## Sb4SeTe5 (P2/m), sheet, 1 layer
PBE+D3(BJ) results
remark: doubtful
direction-averaged hole mass m_h (harmonic mean): 0.527 m_0